Task: estimate the r²SCAN result for NbV$_{2}$Fe$_{3}$Ir$_{3}$Ni$_{3}$ [P-1] (remark: doubtful).
Answer: Nb–neighbour distance averaged over the 12 closest atoms 2.645 Å

Task: estimate the DD-r²SCANH+SOC result for Mg$_{4}$OTe$_{3}$ [R3m].
Answer: theoretical minimum direct band gap 1.997 eV

Q: What does GAM give for LaIrGa5 [P4/mmm]?
A: The theoretical band-gap energy is 0.00 eV.

Q: What does AM05 give for Hf$_{2}$RhCu$_{3}$ [P4mm]?
A: The theoretical band-gap energy is 0.00 eV.